formula; symmetry; method; volume [Å³/atom]
LaFeCN; P4/nmm; PET-OMat-S (machine-learned potential); 12